{"compound": "RbTlI2", "space_group": "R-3m", "system": "(10-10) surface, 5.8 Å film", "method": "DFT (r2SCAN)", "remark": "doubtful: a label or description may not fit the structure that was computed", "ionization energy [eV]": 5.59}
{"compound": "Cu3NiTe4", "space_group": "P-43m", "system": "Se substituting for Te, 1 in 16", "method": "DFT (r2SCAN)", "ΔE_sub [eV]": -0.25}
{"compound": "YAlSn2", "space_group": "P4/mmm", "system": "neutral Y-on-Al antisite, 32-atom cell", "method": "hybrid DFT (HSE06)", "density of states N(E) averaged over approximately EF ± 0.4 eV [states/eV per atom]": 0.397}
{"compound": "RuCoCuAl(110)", "space_group": "F-43m", "system": "6.1 Å thick film", "method": "hybrid DFT (HSE06)", "remark": "doubtful: the cell's symmetry or starting geometry may have kept it from a lower structure", "E_vac − EF [eV]": 4.60}
{"compound": "Ga3AlPSb3", "space_group": "P3m1", "method": "SevenNet-l3i5 (machine-learned potential)", "volume [Å3/atom]": 26.8}
{"compound": "Au5Ag(10-10)", "space_group": "P-62m", "system": "12.9 Å thick film", "method": "DFT (r2SCAN)", "surface formation energy [J/m2]": 1.07}
{"compound": "CrAlSe3", "space_group": "Cmc21", "system": "2D sheet, 1-layer slab", "method": "vdW-DF-cx", "net spin moment [μB/atom]": 0.60}
{"compound": "BaY2O4", "space_group": "Cmcm", "system": "F(O) (next to 2 Y), 1 of 16 replaced", "method": "DFT (r2SCAN)", "cell length a [angstrom]": 3.421, "unit cell dimension b [angstrom]": 11.32, "lattice parameter c [angstrom]": 11.44, "doped-site bond distance d_avg, averaged over the 2 nearest neighbours [angstrom]": 2.340, "change in cell volume per atom [%]": 0.054}
{"compound": "Cr23C6", "space_group": "Fm-3m", "method": "optB86b-vdW", "remark": "doubtful: it includes the strain energy of another functional's geometry", "E_f [eV per atom]": -0.11, "observed": "formation enthalpy = -328.44 kJ/mol, or -0.11738 eV/atom (298 K)"}
{"compound": "Co2CuAgAl4", "space_group": "C222", "method": "DFT (LDA)", "volume [Å3/atom]": 12.5}
{"compound": "AgBSe2", "space_group": "I-42d", "system": "(110) surface, 6.0 Å film", "method": "hybrid DFT (HSE06)", "electron affinity (EA) [eV]": 3.50}
{"compound": "Ba2Zn(110)", "space_group": "I4/mmm", "system": "8.6 Å thick film", "method": "DFT (r2SCAN)", "surface formation energy [J/m2]": 0.40}